First-principles data

surface reaction CH3OH* → CH3* + OH* on the (10-15) facet of Ru precovered with 1.8 acac nm⁻², 1.69 nm² cell, acac: acetylacetonate by RPBE//rev-vdW-DF2 (remark: the barrier may be too high, as the path starts above the reactants' lowest state) → transition-state energy relative to the adsorbed reactant 1.91 eV, reverse reaction barrier with respect to separately adsorbed products 2.76 eV, energy of the activated complex relative to the reactant in the gas phase 1.39 eV
reaction Ir(acac)(CO)2* → Ir(CH3C(O)CC(CH3)O)(CO)2* + H* on Ir(211) precovered with 1.6 acac per nm², 1.82 nm² cell, acac: acetylacetonate by rev-vdW-DF2 (remark: this method missed its lab check on clean surfaces' barriers; the layer rearranges into a higher form than its reference, and a lower one may exist; the layer has a lower arrangement that the search missed; the search may have missed a lower arrangement of the layer) → transition-state energy relative to the adsorbed reactant 0.43 eV